Simulation summary

amorphous indium gallium zinc oxide with an atomic ratio of In:Ga:Zn = 1:1:4, O atom (bonded to 2 Ga and 1 Zn; 2.72 Å from the defect) at interstitial H (charge -1; as a hydroxyl; nearest metals Zn at 2.4 Å, Zn at 2.5 Å, Ga at 2.5 Å, Ga at 2.8 Å and In at 3.2 Å) by r²SCAN (remark: such values missed their lab check; a learned potential made the glass; it may ionize in a larger cell; metals trap two of the electrons, and in HSE06 such forms are almost never as stable as charge +1; includes a lasting rearrangement of the glass) => ¹⁷O C_Q 5.65 MHz, ηQ 0.21
gaseous LaCl2(NHMe), name: dichloro(methylamido)lanthanum by binary-encounter-Bethe (BEB) theory on Hartree-Fock orbitals with an ωB97M-V threshold (remark: not checked against measurements; Hartree-Fock's electronic state may differ from DFT's) => electron-impact ionization rate constant (Maxwellian EEDF, Te = 2 eV) 4.8e-16 m³/s, electron-impact ionization rate constant (Maxwellian EEDF, Te = 3 eV) 3.9e-15 m³/s, electron-impact ionization rate constant (Maxwellian EEDF, Te = 5 eV) 2.4e-14 m³/s, electron-impact ionization rate constant (Maxwellian EEDF, Te = 10 eV) 1.2e-13 m³/s
unsupported (100) slab of rutile TiO₂ (space group P42/mnm) containing 5 cation layers, zero adsorbate coverage by r²SCAN+rVV10 (remark: not checked against measurements) => average nearest-neighbour bond length in cation plane 1 counted inwards from the surface (mean of upper and lower faces) 1.885 Å, average nearest-neighbour bond length in cation plane 2 counted inwards from the surface (mean of upper and lower faces) 1.942 Å, average nearest-neighbour bond length in cation plane 3 counted inwards from the surface (mean of upper and lower faces) 1.956 Å
first intermediate in the aqueous cleavage of the Si-N bond of Si(NH2)3-N(SiH3)2 (a cluster model of silicon nitride) by HF with acetic acid, 3 further explicit waters, etchant at 1 mol/L, its parts already together, associative path; at this point: adduct by B3LYP-D4/C-PCM => Si–N distance to the leaving group 1.761 Å, silicon–fluorine distance in the new bond 1.728 Å, angle of the new bond relative to the bond to the leaving group 92 degrees
(1̄11)-oriented monoclinic HfO₂ after surface hydroxylation (2.3 × 10¹⁴ terminal and 2.3 × 10¹⁴ bridging OH groups/cm²), Cl atom (in Cl3MoO; bonded to Mo, and to Hf of the surface; Cl-Mo 2.47 Å, Cl-surface Hf 2.70 Å; one of 2 alike) of the adsorbed product of the step O-H* + MoOCl4 → O-MoOCl3* + HCl, adsorbed at an areal density of 0.76/nm² by PBEsol ΔSCF on r²SCAN+rVV10 geometries (remark: its lab check passed, but had no case like this; the product may have lower forms) => Cl 2p3/2 core-level binding energy (CLBE, from the surface's pre-adsorption vacuum level, aligned to one measured peak) 203.98 eV
Bi-doped polar orthorhombic ZrO₂ (Pca2₁) with Bi on 12.5% of cation sites and charge-compensating vacancies on 3.12% of O sites, no applied stress, one SQS realization with cell contents Zr₂₈Bi₄O₆₂ by r²SCAN+rVV10 => crystal volume per cation-sublattice site 35.10 Å³, average polar distortion amplitude per anion, measured from the fluorite positions 0.248 Å
Sn6 cluster on Mo(110), putative global minimum, unreacted with the surface by GGA-PBEsol (remark: the same calculation in r2SCAN+rVV10 missed its lab check; a larger cell may hold a lower, longer shape) => binding energy per atom relative to isolated adatoms (positive = bound) 0.10 eV, dissociation energy for loss of one atom as an isolated adatom 0.01 eV, fragmentation energy, N → 4 + 2 atoms, both fragments adsorbed -0.17 eV, fragmentation energy, N → 3 + 3 atoms, both fragments adsorbed -0.17 eV
F on O's site in amorphous InGaZnO4 of low density (5.24 g/cm³), at an O site originally bonded to Ga at 1.87 Å, In at 2.11 Å, In at 2.15 Å by HISS (remark: a learned potential made the glass; not checked against measurements; one site in one model; in a larger cell the conduction band may take its electrons) => charge-state transition level (-/+) under the CBM -0.49 eV
α-cristobalite SiO2(101) with 4.9 single silanols per nm², O atom (in C6H20Hf2N3O3; bonded to H and Hf; accepting an H bond from O) of the adsorbed product of the step Hf-O-H* + Hf(NMe2)4 → Hf-O-Hf(NMe2)3* + HNMe2 (earlier: HfCl4 binds at O-H and loses Cl as HCl, then H2O replaces the grafted group's Cl with OH, releasing HCl (three times)), coverage 0.61 per nm² by r²SCAN ΔSCF on r²SCAN+rVV10 geometries (remark: its lab check passed, but had no case like this; the product may have lower forms) => O 1s core-level binding energy (CLBE, from the surface's pre-adsorption vacuum level, aligned to one measured peak) 537.92 eV, O 1s chemical shift referenced to the substrate's own O 1s line -0.05 eV, initial-state contribution to the O 1s core-level shift relative to the substrate peak 0.01 eV, O 1s XPS shift due to final-state effects, measured from the substrate's own peak -0.06 eV
the gas-phase ion-pair formation e⁻ + TaEt → Ta⁺ + C2H5⁻ + e⁻ by r²SCAN-D4//ωB97X-D3(BJ) (remark: not checked against measurements; an atom's spin-orbit lowering may be too small) => minimum energy thermochemically required for the reaction at 0 K 10.00 eV
amorphous In-Ga-Zn oxide (In:Ga:Zn = 5:1:3), O atom (bonded to 4 In; 2.81 Å from the defect) at interstitial H (charge -1; as H on metal; nearest metals In at 2.0 Å, In at 2.1 Å, In at 2.3 Å, Zn at 2.8 Å and Ga at 3.4 Å) by r²SCAN (remark: such values missed their lab check; a learned potential made the glass; usually not the lowest form at this charge) => ¹⁷O C_Q -2.94 MHz, ηQ 0.24
zinc-blende SiGe, interstitial C diffusion, an ordered alloy, path: the lowest for long-range travel, charge 0 by GGA-PBEsol (remark: not checked against measurements) => ΔP_min, lowest principal value of the transition-state elastic dipole tensor less the orientational average of the ground-state one (P > 0 for expansion) -9.6 eV, intermediate principal value of the saddle-point elastic dipole tensor relative to the orientation-averaged ground state (positive = expansive) -0.5 eV, highest principal value of the activation elastic dipole tensor (saddle point minus orientation-averaged ground state, positive for expansion) 5.6 eV
gas-phase reaction CHCCHO → CHCCO + H by ωB97M(2)//PBE0-D3(BJ) => molar reaction enthalpy at 298 K 375.6 kJ mol⁻¹
BaPtP in P2₁3, #198, at the r2SCAN equilibrium geometry by r²SCAN + Boltzmann transport with a constant mean free path (remark: this method missed its lab check; the mean Hall coefficient's sign depends on the scattering that is assumed) => ordinary Hall effect (OHE) coefficient at 295 K (weak field, negative for electrons) 21.6 ×10⁻¹⁰ m³/C
cleavage of adsorbed AlH(hfac) into surface-bound AlH and hexafluoroacetylacetonate fragments on Rh(111), hfac: hexafluoroacetylacetonate by optB88-vdW//rev-vdW-DF2 (remark: this method puts whole depositions too far uphill) => reaction energy at infinite separation of the adsorbed species 1.39 eV
C54 TiSi2(001) / 7.7 N atoms per nm² / bcc Mo(110) junction, written from lowest layer to highest, supercell of 4:11 surface cells, strained by no more than 2%, each crystal's close-packed rows at 13° to those just beneath, a-axis shortest, c-axis longest by RPBE (remark: the same calculation in r2SCAN missed its lab check; an idealized interface; the parted faces rebuild; a lower structure may exist) => W_sep at the weakest cut 2.22 J/m²
the gas-phase dissociation MoF4Cl → MoF3Cl + F by r²SCAN-D4//ωB97X-D3(BJ) (remark: not checked against measurements) => bond strength (BDE, 0 K) 4.19 eV
gaseous (3-aminopropyl)triethoxysilane (APTES), O atom (bonded to C and Si; one of 3 alike), molecule in isolation by r²SCAN ΔSCF on r²SCAN+rVV10 geometries => EB(O 1s) (E_vac = 0, calibrated to one experimental line) 537.31 eV, O 1s BE shift from O with 2 bonded H neighbors in H₂O vapor -2.59 eV, initial-state contribution to the oxygen 1s chemical shift from oxygen with 2 bonded hydrogen neighbours in H₂O vapour -0.62 eV, final-state relaxation contribution to the O 1s chemical shift from oxygen bonded to 2 hydrogen atoms in the free H₂O molecule -1.97 eV
tetragonal (P42/nmc) Hf0.5Zr0.5O2 with Gd on 12.5% of the cation sites and compensating vacancies on 3.12% of the O sites, clamped to the polar phase's (111) plane at +2% biaxial strain, in its own lowest orientation, one quasi-random Hf14Zr14Gd4O62 cell by r²SCAN (remark: not checked against measurements; the tetragonal cell is distorted, and is tetragonal only on average) => tr(ε∞)/3 4.74
Si, pair made of a substitutional Zn dopant and a substitutional B dopant, charge 0, spin 1/2, about Cs symmetry, nucleus: Si with 4 Si at 2.35 to 2.37 Å, 2.35 Å from the atom with the most spin, mean of 2 alike by DD-PBE0 on HSE06 geometries (remark: the ground state is unsure; probably depends on the cell's size) => net spin within the atom's Voronoi cell 0.034 electrons
disordered RuO2 layer on Ru(0001), with 3.8 OH per nm² (a model of ruthenium's native oxide), reaction HfCl4 → HfCl3* + Cl* at a full inhibitor layer of aniline (bound by aniline + OH* → C6H6N* + H2O; 3.8 per nm²), 1.57 nm² cell, gas at 10 Pa by transition-state theory on optB88-vdW//r²SCAN+rVV10 (remark: not checked against measurements; from a constrained structure, not a true saddle; its electronic state is in doubt; one patch of a glass that a learned potential made; the top may be a constrained point on the way into the layer; with estimated vibrations) => log k (base 10, k in s⁻¹) for the surface reaction from the adsorbed state at 250 °C -0.2
amorphous In-Ga oxide (In:Ga = 1:2), O atom (bonded to 1 In and 2 Ga at 1.86 to 2.09 Å), defect-free, quenched sample 2 by r²SCAN (remark: such values missed their lab check; a learned potential made the glass) => ¹⁷O C_Q 5.86 MHz, ηQ 0.33
cleavage of the Si–Si bond in the Si cluster model SiH₂(SiH₃)-SiH₃ by aqueous F⁻, 1 further explicit water, etchant at 1 mol/L, associative path by PBE0-D3(BJ)/SMD//B3LYP-D4 (remark: this method missed its lab check; with so few waters the separated reactants lie too high, so the etchant seems too reactive) => Gibbs free energy of the fourth transition state (H transfer) relative to the separated reactants at 25 °C 62.2 kJ mol⁻¹, relative free energy of the product complex (PC) at 25 °C, with the sum of the isolated reactants set to zero -34.0 kJ mol⁻¹
the reaction SiHI* → SiH* + I* on Si-terminated tetragonal MoSi2(112) by RPBE//rev-vdW-DF2 (remark: the surface itself rearranges) => activation energy from the adsorbed reactant 0.17 eV
Ni3Si in Pm-3m, B trapped at a vacancy of Si, B next to 12 Ni, including the vacancy's formation, B taken from B2H6 with release of H2, removed Si referred to the pure element by RPBE on rescaled r²SCAN geometries (remark: not checked against measurements) => solution energy without ZPE correction 2.49 eV, dissolution energy with r2SCAN zero-point correction 2.11 eV
Ti in P6₃/mmc, #194, interstitial Cu by optB86b-vdW on r²SCAN geometries (remark: not checked against measurements; it pushes an atom of Ti off its site) => Cu defect formation energy (reference: elemental bulk Cu) 1.90 eV
CH₃NH₂(a) → CH₃(a) + NH₂(a) at the Si-terminated TaSi₂(101̄2) surface by rev-vdW-DF2 (remark: this method missed its lab check) => activation energy from the adsorbed reactant 1.73 eV, energy of the activated complex relative to the reactant in the gas phase 0.68 eV
bare (0001) surface of α-Al₂O₃, reaction HfCl3* → HfCl2* + Cl* (further dissociation; following HfCl4 → HfCl3* + Cl*; the grafted Hf is bonded to three O of the surface), in-plane supercell area 1.37 nm² by r²SCAN+rVV10 (remark: the initial surface has a lower form) => zero-point vibrational energy (ZPVE) correction to the reaction energy 0.00 eV
gaseous tris(dimethylamido)(methyl)tin (SnMe(NMe2)3), Sn atom (bonded to 3 N and C), molecule in isolation by r²SCAN ΔSCF on r²SCAN+rVV10 geometries (remark: its calibration, in a metal, may not carry over) => EB(Sn 3d5/2) (E_vac = 0, calibrated to one experimental line) 491.47 eV
initially bare Ir(100), after adsorbing 3.4 H per nm², 1.18 nm² cell by r²SCAN+rVV10 (remark: from a provisional projection) => H-Ir ICOHP (avg.), added H attached to 2 Ir -2.22 eV, average covalent bond order ICOBI between H and Ir for newly added H bonded to 2 Ir 0.32
β-Si₃N₄(0001) surface with 6.0 NH₂ groups and 6.0 NH groups per nm², etch step (*N)2(*NH)Si(SH) + HF(g) + H2O(g) → (*N)2(*NH)SiF + H2O(g) + H2S(g) (HF replacing SH, with H2O as the proton's relay), A_cell = 1.50 nm² by r²SCAN+rVV10 => position of the slab's highest occupied electronic level after the step and loss of any gaseous product (vacuum level set to zero) -4.42 eV, lowest unoccupied orbital energy ε_LUMO of the slab relative to E_vac (post-step, any volatile product removed) -0.57 eV, outward dipole difference per cell, μ_final − μ_initial, between the surfaces after and before the step, with any gaseous product desorbed 0.11 e Å
CH₂ adsorbed at the bare (100) face of cubic TaN, distorted, molecular adsorption, coverage 0.65 nm⁻² by r²SCAN+rVV10 (remark: this method missed its lab check; the thin slab distorts; the surface is metastable, as it has a lower form) => electronic adsorption energy ΔE_ads, exothermic negative -4.17 eV